We ran MACE-MPA-0 (machine-learned potential) on ScTiNi4 (F-43m, cubic) and found that its formation energy from the elements is -0.42 eV/atom.
When Sr2Cu2Zn (Immm, orthorhombic) is calculated with DFT-LDA (remark: doubtful: it includes the strain energy of another functional's geometry), the formation energy from the elements is -0.01 eV/atom.